Calculated properties

When (Zn, Zr)-codoped w-GaN with Zn on 16.7% and Zr on 16.7% of cation sites (Ga32Zn8Zr8N48 SQS (one configuration), (0001) film strained biaxially by 0%, homogeneous +P to -P or reverse switching through the layered hexagonal structure) is calculated with HSE06 on r2SCAN+rVV10 geometries (remark: not checked against measurements), the switching barrier is 365.9 meV per formula unit.

We ran r2SCAN on B on Mg's site next to Ti on Mg's site in MgO (Fm-3m) (charge +1, C1 symmetry, local vibrational mode: the 3rd highest of 4, mostly of atoms other than the defect's B) (remark: its lab check passed, but had no case like this) and found that its harmonic wavenumber is 860 cm-1 and its harmonic wavenumber (¹⁰B in place of ¹¹B at the defect's B) is 861 cm-1.

When the band of the antisymmetric Al-N stretch of NH bonded to three Al (9 modes per cell) on AlN(10-10) slab with a single H adsorbed on every top-layer N and a single OH on every top-layer Al (0.9 nm² per periodic cell) is calculated with r2SCAN+rVV10, the mean length of the stretching bonds is 1.889 Å and the Cartesian force constant between the bond's two atoms (along the bond) is 9.4 eV/Å².

We ran G0W0@r2SCAN + r2SCAN relaxation energies on a substitutional As impurity at the Zn site in ordered inverse spinel Zn2SnO4 (No. 91) (lattice site of multiplicity 4 and Wyckoff letter a, bonded to 6 O, bond lengths averaging 2.13 Å) (remark: an unsure finite-size correction; the host's gap may be too narrow; not converged with the cell's size; not checked against measurements) and found that its transition level above valence band (+3/+1) is 2.45 eV.

We ran LAK on r2SCAN geometries on an O atom (bonded to 3 Ga and 1 Zn; to 2 Ga and 1 Zn without the defect; 3.26 Å from the defect) at an O vacancy holding two H (charge +2; as one H on metal and a hydroxyl; the missing O was bonded to 2 Ga and 1 Zn; nearest metals Ga at 1.8 Å, Ga at 1.9 Å, Zn at 2.6 Å, Ga at 2.9 Å and Ga at 3.7 Å) in amorphous In-Ga-Zn oxide (In:Ga:Zn = 1:4:1) (remark: such values missed their lab check; a learned potential made the glass) and found that its quadrupole coupling C_Q of ¹⁷O is 2.18 MHz.

We ran r2SCAN on Co at the coincidence interface of Ir(111) with bcc Ta(110) (one solute atom per 0.77 nm², matched at 6:5 surface cells, rotated by 19.5°, Ta strained by 0.8% and -1.3%) (remark: not checked against measurements; an idealized interface, with no sites tried inside the Ta) and found that its segregation energy from a substitutional site in bulk Ir (negative if bound) (most stable site) is -0.05 eV.

We ran ωB97X-D3(BJ) on the gas-phase protolysis In(CH3)2(OH) + H2O → In(CH3)(OH)2 + CH4 and found that its reaction entropy at 298 K and 1 bar is -19.3 J/(mol K) and its zero-point contribution to the reaction enthalpy is 3.8 kJ/mol.

When wurtzite ZnS containing 4.17 at.% cadmium relative to total cations (zero pressure, one Zn46Cd2S48 SQS, single-domain state) is calculated with PBEsol (remark: not checked against measurements), the piezoelectric constant d33 is 2.1 pm/V, the piezoelectric constant d31 is -1.4 pm/V, the piezoelectric constant d15 is -3.8 pm/V and the piezoelectric constant d33,f of a clamped film (along c) is 1.25 pm/V.

When Rh on Ag's site at the 1/2⟨110⟩ edge dislocation in Ag (Fm-3m) (Burgers vector 1/2⟨110⟩, line along ⟨112⟩, glide plane (111), one defect per 9.9 Å of line) is calculated with r2SCAN on PBEsol geometries (remark: this method missed its lab check), the binding energy to the dislocation (positive if they attract) is 0.04 eV.

We ran LAK on r2SCAN geometries on an O atom (bonded to 3 Ga and 1 Zn; to 3 Ga without the defect; 3.24 Å from the defect) at interstitial H (charge -1; as a hydroxyl; nearest metals Zn at 2.5 Å, Ga at 2.5 Å, Ga at 2.6 Å, Ga at 2.6 Å and Ga at 2.8 Å) in amorphous Ga-Zn oxide (Ga:Zn = 5:1) (remark: such values missed their lab check; a learned potential made the glass; metals trap two of the electrons) and found that its quadrupole coupling C_Q of ¹⁷O is 3.56 MHz.

We ran PW6B95-D3(BJ)//ωB97X-D3(BJ) on the gas-phase oxidative addition Ru(CH2CHCH2)2 + CH4 → RuH(CH2CHCH2)2(CH3) (remark: the same calculation in ωB97M-V missed its lab check on transition metals' reaction enthalpies; a species has a lower, rearranged form) and found that its reaction enthalpy at 298 K is 4.9 kJ/mol.

We ran HISS on hydrogen interstitial defect in amorphous In-Hf-Zn oxide of metal composition In:Hf:Zn = 3:1:2 (145-atom model no. 6, EF = E_CBM, chemical potential from ½H2) (remark: a learned potential made the glass; not checked against measurements; includes a lasting rearrangement of the glass) and found that its formation energy at the most stable site (charge -1, as a hydroxyl beside two trapped electrons) is -1.15 eV.

When Hf on Ga's site next to a vacancy of Ga in β-Ga2O3 (C2/m) (on the Ga site with 4 O neighbours at a mean 1.84 Å and the Ga site with 4 O neighbours at a mean 1.84 Å, net spin 2 μB at charge 0 and 1 μB at charge -1) is calculated with DD-r2SCAN (remark: it has rearranged away from the named sites; one charge is never the lowest (negative U); the host also self-traps holes; such values missed their lab check), the vertical emission energy if radiative (hole capture at charge -1) is 1.37 eV and the vertical photoionization energy (hole release from charge 0) is 4.14 eV.

We ran r2SCAN on a substitutional F impurity at the O site in α-quartz GeO2 (total spin moment of 1 μB in the 0 charge state and 0 μB in the -1 charge state, with a metastable structure in the 0 charge state) (remark: one charge is never the lowest (negative U); it has rearranged away from the named sites; this method missed its lab check) and found that its transition level above valence band (0/-1) is 2.87 eV and its transition level below conduction band (0/-1) is 1.34 eV.

We ran HSE06 ΔSCF on r2SCAN+rVV10 geometries on an N atom (bonded to H and 2 C, and to Hf of the surface) of intact adsorbed HNMe2 on fluorinated monoclinic HfO2(-111) with a surface F density of 18.3 × 10¹⁴ cm⁻² (coverage 0.76 × 10¹⁴ cm⁻²) (remark: its lab check passed, but had no case like this; the surface is metastable, as it has a lower form; a bond of the surface opens) and found that its core-level N 1s binding energy (from the vacuum level of the adsorbate-free surface, calibrated to one measured line) is 406.25 eV.

We ran optB88-vdW on rev-vdW-DF2 geometries on an ordered monolayer of the carboxylic acid C8H8O2 (R-COOH → RCOO* + ½ H2, R = benzyl) on bare Au(111) (4.58 molecules per nm², 2 per cell) (remark: this kind of calculation missed its lab check; such changes were mostly too negative; noisy by about 0.05 eV; without the herringbone reconstruction) and found that its change in work function on coating is -0.55 eV.

When a complex of a substitutional Nb impurity at the Zr site and a substitutional La impurity at the Zr site in monoclinic ZrO2 (defect charge +1, electron spin 1/2, point symmetry ~C1) is calculated with PBEsol on HSE06 geometries (remark: a lower, rearranged state exists), the net spin on all the La atoms is 0.03 electrons, the net spin on all the Nb atoms is 0.00 electrons, the net spin on all the O atoms is 0.99 electrons and the net spin on all the Zr atoms is -0.02 electrons.

We ran r2SCAN on an In dangling bond (backed by two P and one O) with added F near the interface of Al2O3 on In-terminated InP(001) (0.4 Å into the InP from interface 1, the upper cation-terminated (001) face of InP against Al2O3) (remark: one site in one model; shallow levels aren't counted; a lower structure may be missing; the passivant also bonds to other atoms) and found that its stable charge across the gap of InP is 0.00 e.

We ran optB88-vdW//rev-vdW-DF2 on MoOI3(ads) → MoI3(ads) + O(ads) on tetragonal MoSi2(110) (Mo/Si termination) (remark: this method puts whole depositions too far uphill) and found that its reaction energy (each species adsorbed separately) is 0.25 eV.

We ran r2SCAN on fcc Rh Σ9 (221)[1-10] symmetrical tilt grain boundary with Zr impurity (one solute per 0.87 nm² of boundary area) (remark: this method missed its lab check) and found that its segregation energy from a substitutional site in bulk Rh (negative if bound) (most stable site) is -0.41 eV.

We ran r2SCAN+rVV10 on the reaction Si-Si + H2 → Si-H + H-Si of one molecule with one Si-Si bond in amorphous SiOₓ with x = 1.75 (modelled as Si40O70) (at one 2.33 Å bond picked for a low transition state and as typical, with the attacked Si bonded to 3 O and 1 Si, and the leaving Si to 2 O and 2 Si at angles of 103°, 113° and 114° to the bond) (remark: this method missed its lab check on reaction energies; the glass is a bond-switching model) and found that its free energy of reaction (each gas at 1 bar, 25 °C) is 1.00 eV, its free energy of reaction (each gas at 1 bar, 400 °C) is 1.51 eV and its free energy of reaction (each gas at 1 bar, 900 °C) is 2.21 eV.

When the 108 O atoms in amorphous In-Ga oxide (In:Ga = 2:1) (defect-free, quenched sample 3) is calculated with r2SCAN (remark: not checked against measurements; a learned potential made the glass), the mean initial-state O 1s binding-energy shift (of the 11 bonded to 1 In and 2 Ga, relative to the mean of all) is 0.03 eV.

When a surface Pt atom (bonded to 2 H and 9 Pt; 0.1 Å above the adsorbate-free surface's top heavy atom) beside the adsorbed product of the step H2 → H* + H* (H2 dissociates at a bond to H) on bare Pt(111) surface (coverage 0.94 × 10¹⁴ cm⁻²) is calculated with r2SCAN on r2SCAN+rVV10 geometries (remark: the program warned about the relaxation's electronic state; the product may have lower forms), the Bader charge of Pt (ground state) is 0.00 e and the Bader charge of Pt (with the core hole, counting its charge) is 0.07 e.

When an In atom (bonded to 4 O at 2.07 to 2.11 Å) in amorphous phase of In-Ga-Zn-O with 3:2:1 cation stoichiometry (pristine, quenched model 5) is calculated with r2SCAN with semicore states (remark: such values missed their lab check, which had only other elements; a learned potential made the glass), the quadrupole coupling C_Q of ¹¹⁵In is -299 MHz.